formula & space group & case & theory & remark & result \\
\hline
C & No. 227 & substitutional Ge paired with interstitial C ($\mathrm{Ge_{C}}$–$\mathrm{C_{i}}$), charge -1, Cs symmetry, local vibrational mode: the 3rd highest of 5 found about its light atoms, mostly of atoms other than the defect's C & RPBE at r²SCAN's lattice & the defect has a further local mode, which wasn't calculated & harmonic wavenumber 1448 cm-1 \\
a-HfO$_2$ with OH coverage of 6.7 nm⁻² & - & Br atom (bonded to Si, and to Hf of the surface) of intact adsorbed SiBr4, adsorbed at an areal density of 0.84/nm² & r²SCAN ΔSCF on r²SCAN+rVV10 geometries & its lab check passed, but had no case like this; one small patch, and a learned potential made the glass; at best metastable, as a reacted form is lower & core-level Br 3d5/2 binding energy (from the vacuum level of the adsorbate-free surface, calibrated to one measured line) 73.19 eV \\
the reaction Al(CH3)3* → Al(CH3)2* + CH3* on Al/Ni-terminated NiAl(110) precovered with 1.2 dmap per nm² & - & 1.64 nm² cell, dmap: 1-dimethylamino-2-propoxide & harmonic transition-state theory on r²SCAN+rVV10//rev-vdW-DF2 & the same calculation in rev-vdW-DF2 missed its lab check on clean surfaces' barriers; counts from the reactant's rearranged layer; the top may be too high, as its layer is in a higher form than the reactant's; the search may have missed a lower arrangement of the layer; may be too fast, as any rise to the separated fragments isn't counted & log10 of the reaction probability per collision from the gas (300 °C, if the layer doesn't block it) 0.0 \\
Hf$_{0.5}$Zr$_{0.5}$O$_2$:Tb (Pca2₁, 6.25% cation-site substitution, 1.56% of O sites vacant for charge balance) & - & zero pressure, single Hf$_{15}$Zr$_{15}$Tb$_2$O$_{63}$ SQS realization, uniform (no nucleation or domain walls) switching via Pbcm with through-plane O displacement past the cations & r2SCAN & not checked against measurements & switching barrier 155.0 meV per formula unit; energy of the reversed state relative to the start, with the dopants left in place 4.0 meV per formula unit; spontaneous polarization (half the charge switched along c) 67.5 μC/cm² \\